Formula	Theory	Nearest-neighbor Rh distance at the saddle point of the minimum-barrier hop [Å]	Vertical distance above the clean surface's outermost atom at the saddle of the minimum-barrier hop [Å]	Bader charge at the transition state for the most favourable hop [e]	Magnitude of the adatom's Hirshfeld spin moment at the transition state of the lowest-barrier hop [Bohr magnetons]
single adsorbed platinum atom on (111)-oriented rhodium strained 1.5% in biaxial tension	GGA-PBEsol	2.46	1.96	-0.23	0.00